Simulation summary

Calculations on GeO₂–SnO₂ alloy (45% SnO₂) doped with Ga to 10^18.3 cm⁻³ and grown at 1000 °C, anion share 0.9 and a hydrogen partial pressure of 10^0 bar with VASP (PBEsol with hybrid band edges) (remark: hydrogen from H2 or its compound with the anion, whichever gives it the lower chemical potential) yield an EF(300 K) of 0.875 eV, a log₁₀ of the concentration of compensating charges in cm⁻³ of 18.26, a base-10 logarithm of the equilibrium solubility in cm⁻³ of 18.26 and a supersaturation of the dopant of 0.0191 eV.

Calculations on MgZrSi (space group P4/nmm) with r2SCAN+rVV10 yield a formation energy from the elements of -0.52 eV per atom.

Calculations on SbO(AsO₄) (space group C2/c) with G₀W₀@r2SCAN yield a computed Eg (G0W0) of 4.96 eV.

Calculations on NaGa₂F₇ (space group Imma) with DFT (r2SCAN) yield a formation energy from the elements of -2.93 eV per atom.

Calculations on Lu₂BeO₄ (space group Pnma) (ion: Sb3+) with r2SCAN with spin-orbit coupling, ΔSCF scaled to measurement yield an A-band (¹S_0 → ³P_1) absorption energy EA of trivalent antimony of 3.72 eV and a Sb(III) photoluminescence (PL) energy of 2.02 eV.

Calculations on the (001) face of Sc₂Rh₃Bi (space group P4/mmm) with r2SCAN+rVV10 yield a specific surface energy of 0.77 J/m2.

With DFT (r2SCAN), we obtain for TaWSi₄ (space group F222) a density ρ of 9.51 g/cm³, an E_hull (compound itself excluded from the hull) of 49 meV atom⁻¹, an E_coh of 6.10 eV per atom and a DOS at the Fermi level of 0.22 per eV per atom.

With DFT (r2SCAN), we obtain for the (211) face of B2 ScRh (space group Pm3̄m) a specific surface energy of 1.97 J/m2.

Calculations on TiN on 2.76 nm HfO2 and 0.4 nm SiO2, oxygen plane with 2 N, contact plane with 4 Ir with our DFT code (PBE) yield a threshold voltage of 0.416 V, a log₁₀ of the gate current density Jg of -7.18 A/cm², a channel charge density of 4.53 10¹²/cm², an effective work function of 4.62 eV and an interface separation work (W_sep) of 4.05 J/m2.

Calculations on HoMoSiB₂ (space group P2₁/m) with DFT (r2SCAN) yield a formation energy from the elements of -0.66 eV per atom.

With HSE06 defect levels and relaxation energies in a Poisson and trap-rate device model, we obtain for isolated niobium in 5-nm-thick HfO₂ atop 3.8-nm-thick SiO₂ a program/erase window of 2.89 V, a log10 of the retention time in seconds of 10.8 and a log₁₀ of the erasing time in s of -0.655.

With DFT (r2SCAN), we obtain for LaIrIn (space group Pnma) a net magnetization of 0.00 Bohr magnetons per atom.

With r2SCAN+rVV10, we obtain for Li3TaS4 (space group I-42m) a formation energy from the elements of -1.28 eV per atom.

Calculations on Na₇B₃N₃Cl₇ (space group Pmm2) with r2SCAN+rVV10 yield an EST (hole) of 0.34 eV and a self-trapped hole level depth of 2.04 eV.

With DFT (r2SCAN), we obtain for Ni₃OsIr₂Pt₂ (space group P4/mmm) (remark: the magnetic order is undecided) a net magnetization of 0.42 Bohr magnetons per atom.

Calculations on BaRh₂B₂H (space group I4/mmm) with DFT (r2SCAN) yield a formation energy from the elements of -0.50 eV per atom.